{"formula": "magnesium aluminum telluride (MgAl2Te4)", "sg": "I-4", "case": "against: water", "xc": "G0W0@r2SCAN", "calculated Eg^G₀W₀ [eV]": 3.54}
{"formula": "barium strontium beryllium nitride (BaSrBe4N4)", "sg": "P4/nbm", "xc": "G0W0@r2SCAN", "calculated Eg^G₀W₀ [eV]": 3.11}
{"formula": "CsSnP3", "sg": "R-3m", "xc": "G0W0@r2SCAN", "calculated Eg^G₀W₀ [eV]": 2.20}
{"formula": "InO4N", "sg": "Aem2", "xc": "G0W0@r2SCAN", "calculated Eg^G₀W₀ [eV]": 4.46}
{"formula": "Pt4Na3KAs4S8", "sg": "P1", "case": "against: InP", "xc": "G0W0@r2SCAN", "calculated Eg^G₀W₀ [eV]": 2.74}
{"formula": "ordered BaTe0.5S0.5", "sg": "R-3m", "xc": "G0W0@r2SCAN", "calculated Eg^G₀W₀ [eV]": 3.08}
{"formula": "InBrCl2", "sg": "Fddd", "xc": "G0W0@r2SCAN", "calculated Eg^G₀W₀ [eV]": 5.22}
{"formula": "lead tin oxide (PbSn3O8)", "sg": "Cmmm", "xc": "G0W0@r2SCAN", "calculated Eg^G₀W₀ [eV]": 2.24}